- BaSb2O6 (space group P-31m): G₀W₀@r2SCAN (with r2SCAN's spin-orbit coupling added) calculated min. direct gap (G0W0, incl. SOC) 5.76 eV, calculated direct QP gap minus fundamental QP gap (G_0W_0, SOC included) 0.11 eV
- Cu5 Te4 (space group P3m1, #156): DFT-r2SCAN magnetic moment 0.00 μB per atom
- FeCo2B3 (space group Cmcm), double counting: fixed, bands: r2scan, kelvin: 600: r2SCAN+DMFT at 600 K with a fixed double counting resistivity change with the assumed scattering rate scaled by 0.1 76 %
- Nb6 Sb1 Si1 (space group F4<sub>1</sub>32, #210): DFT-r2SCAN K<sub>0</sub> 182 GPa
- Ag1 K2 (111) surface (space group I4/mcm, #140): DFT-r2SCAN electron work function 2.21 eV
- O1 S3 Si2 (space group R-3, #148): r2SCAN+rVV10 K<sub>0</sub> 27 GPa
- Li5 O32 Sb16 Sc2 Ta1 (space group C222, #21): Meep, on r2SCAN+rVV10 with the gap of HSE06 wire-grid polarizer extinction ratio at 193 nm 45.3 dB, TM transmittance of the wire-grid polarizer at 193 nm 28 %
- Au2 Ga3 In1 (space group P-4m2, #115): DFT-r2SCAN atomic volume 20.2 Å³ per atom
- Na4Ca2O (space group P-3m1): DFT-r2SCAN density 1.50 g/cm^3, formation energy ΔE<sub>cp</sub> relative to the most competing phases 124 meV per atom, cohesive energy E<sub>c</sub> 2.41 eV per atom, DOS(E<sub>F</sub>) 0.44 per eV per atom
- K1 Na8 O3 S9 V3 (space group Cc, #9): DFT-HSE06 formation energy -1.48 eV per atom
- F5 Hg2 K1 (space group P2<sub>1</sub>/c, #14): DFT-r2SCAN density 7.61 g/cm^3, formation energy ΔE<sub>cp</sub> relative to the most competing phases -12 meV per atom, cohesive energy E<sub>c</sub> 2.75 eV per atom
- Tl3Nb4O8 (space group P-6m2): DFT-r2SCAN magnetic moment 0.00 μB per atom